With HSE06 on r2SCAN geometries, we obtain for an In atom (neighbours O at 2.07, 2.16, 2.19, 2.25 and 2.32 Å; nearest metal Ga at 2.97 Å; 2.25 Å from the defect) at an O vacancy holding one H (charge 0; as H on metal; the missing O was bonded to 2 In and 2 Zn; nearest metals In at 1.9 Å, Zn at 2.2 Å, In at 2.3 Å, Zn at 2.3 Å and In at 3.3 Å) in a-In–Ga–Zn–O with cation ratio In:Ga:Zn = 4:2:3 (remark: a learned potential made the glass; this form is never the stable one in HSE06) a l = 0 component of the spin population in the atom's PAW augmentation sphere of 0.038 electrons, a p-orbital spin population in the atom's PAW sphere of 0.032 electrons and a net spin of d character in the atom's projector augmented-wave sphere of 0.008 electrons.
Calculations on an O atom (neighbours Ga at 1.83 Å (which has 3 O), Ga at 1.88 Å (4 O), Ga at 2.00 Å (5 O); 2.79 Å from the defect) at an O vacancy (charge +1; the missing O was bonded to 3 Ga; nearest metals Ga at 1.8 Å, Ga at 1.9 Å, Ga at 2.2 Å, Zn at 2.8 Å and Ga at 3.5 Å) in amorphous In-Ga-Zn oxide (In:Ga:Zn = 1:2:1) with DFT (r2SCAN) (remark: a learned potential made the glass; this form is never the stable one in HSE06) yield a l = 0 component of the spin population in the atom's PAW augmentation sphere of 0.006 electrons and a p-orbital spin population in the atom's PAW sphere of 0.057 electrons.